{"compound": "reaction Ta(CH₃)₃Cl₂* → Ta(CH₂)(CH₃)₂Cl₂* + H* on Al-terminated Al₃Ta(110) precovered with 5.0 C₂H₅ per nm²", "system": "A = 1.4 nm²", "method": "rev-vdW-DF2", "remark": "the layer rearranges into a higher form than its reference, and a lower one may exist; a lower path may have been missed", "C-H distance in the transition state (breaking bond) [Å]": 1.63, "magnitude of the transition state's imaginary frequency (rigid slab) [cm-1]": 1329, "net Bader charge on the adsorbate in the transition state [e]": -1.02, "zero-point correction to the forward barrier [eV]": -0.19}
{"compound": "Ta", "space_group": "Im-3m", "system": "randomly placed Mo atoms on Ta sites, 12.0 per 100 lattice sites, atoms at rest, averaged over directions", "method": "r2SCAN + Kubo-Greenwood on PBEsol geometries", "remark": "spin-orbit coupling, which is left out, would probably raise it", "residual resistivity [μΩ cm]": 7.3, "residual resistivity per defect concentration [μΩ cm per % of sites]": 0.61}
{"compound": "SiOₓ glass (x = 1.5, simulated as Si₄₄O₆₆)", "system": "one He atom, lowest-energy solute site in one amorphous cell, centred 3.04 Å from the nearest atom of the solute-free host, minimum solute–host separation r(He–O) = 3.04 Å", "method": "r2SCAN on r2SCAN+rVV10 geometries", "remark": "not checked against measurements; the glass is a bond-switching model", "solution energy (from the free gas, negative if bound) [eV]": 0.00}
{"compound": "gas-phase ligand exchange Hf(N(CH3)2)3Cp + BH3 → HfH(N(CH3)2)2Cp + BH2N(CH3)2", "method": "ωB97M-V//ωB97X-D3(BJ)", "Eckart tunneling factor at the highest transition state (100 °C)": 1, "Eckart tunneling factor at the highest transition state (200 °C)": 1, "Eckart tunneling factor at the highest transition state (300 °C)": 1, "Eckart tunneling factor at the highest transition state (400 °C)": 1}
{"compound": "Cl-doped amorphous Ga-Zn-O (one Cl_O, Ga:Zn = 1:1)", "system": "at an O position whose bonds measured 1.85 and 1.89 Å to Ga and 1.97 Å to Zn before the defect was introduced", "method": "DD-PBE0", "remark": "a learned potential made the glass; not checked against measurements; one site in one model", "reaction energy of filling the O vacancy (negative if favourable) (from ½Cl2, charge 0 when empty and +1 when filled, Fermi level at the conduction band minimum) [eV]": -1.11, "reaction energy of filling the O vacancy (negative if favourable) (from ½Cl2, charge +2 when empty and +1 when filled, Fermi level at the conduction band minimum) [eV]": -2.45}
{"compound": "a-InGaZnO (In:Ga:Zn = 3:1:2)", "system": "In atom (bonded to 5 O; 3.76 Å from the defect) at interstitial H (charge +1; as a hydroxyl; nearest metals In at 2.4 Å, In at 2.4 Å, Ga at 2.4 Å, Zn at 2.6 Å and Zn at 3.2 Å)", "method": "LAK on r2SCAN geometries", "remark": "such values missed their lab check, which had only other elements; a learned potential made the glass", "quadrupole coupling C_Q of ¹¹⁵In [MHz]": 109}
{"compound": "cubic iridium", "space_group": "Fm-3m, no. 225", "system": "decohesion at a (111) layer of tin atoms substituting for iridium, Γ_Sn = 3.91 nm⁻² (1 per 4 primitive 2D cells), cell charge q = 0, cut between atomic planes spaced by 2.22 Å, post-cleavage state with Sn on the geometry-optimized surface", "method": "DFT (r2SCAN)", "work function (of the face with Sn) [eV]": 4.76}
{"compound": "RuO₄ adsorbed on the clean GaAs(110) surface", "system": "not dissociated, surface concentration 0.74E14 cm-2", "method": "ωB97M-V//r2SCAN+rVV10", "remark": "the same calculation in r2SCAN+rVV10 missed its lab check; partly dissociated, with a bond stretched by over 18%; a bond of the surface opens", "adsorption energy (negative if bound) [eV]": -3.54}